First-principles data

Task: estimate the LDA result for the point defect Ge(In) (next to 2 In and 10 Sr) in Sr₇In₃O₂ (strontium indium oxide) (P2/m, no. 10) (1 out of 6).
Answer: density of states N(E) averaged over approximately EF ± 0.4 eV 0.414 states/eV per atom

Task: estimate the r²SCAN result for InGaSe₃ (indium gallium selenide) (Cc, no. 9).
Answer: mean atomic volume 27.5 Å³ per atom

Q: What does GGA-PBEsol give for Mg3PdAl (Pmmn)?
A: The calculated electronic band gap is 0.00 eV.

Task: estimate the r²SCAN result for the point defect P(Ga)× (site 7 of 8) in ordered GaP₀.₂₅As₀.₇₅ (P3m1, no. 156) (48-atom supercell, referenced to the pure elements).
Answer: E_f 2.81 eV

Q: What does r²SCAN+rVV10+SOC give for an isolated sheet of Mo₃S₂SeTe₃ (Cm, no. 8) (1 ML) (remark: doubtful: it includes the strain energy of another functional's geometry)?
A: The enthalpy of formation is -0.53 eV per atom.

Task: estimate the vdW-DF result for Ga8BiSe7 (C2/m) (close pair) (remark: doubtful: it includes the strain energy of another functional's geometry).
Answer: binding energy Eb of the defect pair (negative for attraction) -0.402 eV

Q: What does GGA-PBEsol give for the point defect Hg(In) in BaAuZnIn intermetallic (R3m, no. 160) (1 out of 8)?
A: The density of states N(E) averaged over approximately EF ± 0.4 eV is 0.633 states/eV per atom.

Q: What does GGA-PBEsol give for Cr2Co5NiS8 (I-4m2)?
A: The mean atomic volume is 16.1 Å³ per atom.

Q: What does r²SCAN give for the point defect Si(C) (site 2 of 2) in Lu₄B₃C₄ (P2/m, no. 10) (1 out of 16)?
A: The energy of substitution is 3.37 eV.

Q: What does vdW-DF-C09 give for the point defect Nb(Mo)× (site 1 of 3) in NbMo₇ intermetallic (R-3m, no. 166) (32 atoms per supercell)?
A: The density of states N(E) averaged over approximately EF ± 0.4 eV is 0.542 states/eV per atom.

Task: estimate the HSE result for a (11-20) slab of MgBeZnTe₃ (magnesium beryllium zinc telluride) (P3m1, no. 156) (t_film = 10.6 Å).
Answer: valence band maximum below the vacuum level 5.89 eV

Q: What does TASK give for a neutral Ni-on-Pd antisite in ScPdNiGa (F-43m) (32-atom cell)?
A: The density of states N(E) averaged over approximately EF ± 0.4 eV is 0.541 states/eV per atom.